DFT results

[RPBE on rescaled r2SCAN geometries] HfB₂ (P6/mmm), bound H–vacancy pair, with the vacancy on the B site, (remark: not checked against measurements): log10 of the vacancy concentration per host atom required to trap 50% of the H at 100 °C = -27.0, log10 of the vacancy concentration per host atom required to trap 50% of the H at 400 °C = -15.4, log10 of the vacancy concentration per host atom required to trap 50% of the H at 800 °C = -10.0
[r2SCAN+rVV10 on rescaled r2SCAN geometries] Ta₅N₆ (P6₃/mcm), bound H–vacancy pair, with the vacancy on the Ta site,, energetically preferred site on the Ta sublattice (remark: not checked against measurements; the real crystal is probably full of vacancies, unlike this ideal one; a site further from the vacancy may bind it more): log10 of the vacancy concentration per host atom required to trap 50% of the H at 100 °C = -2.9, log10 of the vacancy concentration per host atom required to trap 50% of the H at 400 °C = -2.1, log10 of the vacancy concentration per host atom required to trap 50% of the H at 800 °C = -1.8